Simulation summary

compound, space group, case, method, result
LiMg3In2, P-62m, -, DFT-PBEsol, ρ(300 K) for 8 nm × 8 nm wire 26.3 μΩ cm
BaPd2Ge2 (barium palladium germanide), "I4/mmm, tetragonal", -, DFT-PBEsol, ΔH_f -0.7 eV per atom
SnClF, "Pnma, orthorhombic", "gap: HSE06, wavelength: 532, thickness: 500", HSE06 (with PBE's spin-orbit coupling added), calculated lowest direct gap minus fundamental gap (SOC included) 0.04 eV
C15 NaPt2, Fd-3m, -, DFT (r2SCAN), phonon-limited resistivity at 300 K along the most conductive direction (r2SCAN) 11.13 μΩ cm; ρ_max/ρ_min over crystal directions in r2SCAN 1; r2SCAN electron-phonon resistivity at 77 K in the Ziman approximation 2.15 μΩ cm; r2SCAN phonon-limited TCR at 300 K 0.35 % per K; Drude relaxation time at 300 K (r2SCAN) 14.3 fs; plasma energy ħω_p (r2SCAN) 5.55 eV